Calculations on HfFe5Sn2Ge2 in Cm with DFT (PBE) yield a mean distance from the Hf site to its 11 nearest neighbours of 2.715 Å.